First-principles data

Formula & Symmetry & Case & Theory & Distance from the W atom to its nearest neighbour, Si (charge +1) [Å] & Distance from the W atom to its nearest neighbour, Si (charge 0) [Å] \\
\hline
tetragonal ordered Ge$_{0.25}$Si$_{0.75}$ & P$\bar{4}$m2 & W interstitial (W$_{i}$), chemically ordered alloy & DD-RSH-CAM & 2.43 & 2.42 \\